Calculated properties

## Zr2Te4SeS (Pm)
HSE12s results
remark: doubtful: it includes the strain energy of another functional's geometry
mixing energy relative to ZrTe₂S and ZrTe₂Se in the P21/m structure: -1.300 meV per atom